DFT results

crystal; functional; remark; valence offset (film less substrate) [eV]; conduction offset (film less substrate) [eV]
orthorhombic perovskite barium titanate (100)/sodalite-type tetracalcium trialuminate (100) interface; r²SCAN+rVV10 with HSE06 band edges; -; 0.28; -1.80
cubic aluminum arsenide (100)/cubic carbon(100) interface; r²SCAN+rVV10 with HSE06 band edges; -; 0.19; -3.14
P-3m1 CaZn2As2(0001) on R-3 CrGeTe3(0001); r²SCAN+rVV10 with HSE06 band edges; -; 0.30; 0.96
rhombohedral GST124(0001)/B3 aluminum antimonide (111)B interface; r²SCAN+rVV10 with HSE06 band edges; this method missed its lab check; -0.18; -1.61
cubic gallium arsenide (100)/tetragonal zinc germanium arsenide (100) interface, coincidence cell 2; r²SCAN+rVV10; not checked against measurements; -0.15; 0.18
tetragonal barium peroxide (110)/trigonal beryllium fluoride (10-10) interface; r²SCAN+rVV10 with HSE06 band edges; -; 6.24; -0.97
cubic indium phosphide (100)/tetragonal PZT 50/50 (110) [perovskite (100)] interface; r²SCAN+rVV10 with HSE06 band edges; -; 1.30; -0.43
R-3m KErS2(10-11) on R-3m Bi2Te2S(0001); r²SCAN+rVV10 with HSE06 band edges; "4f levels left out; this method missed its lab check"; -0.19; 2.87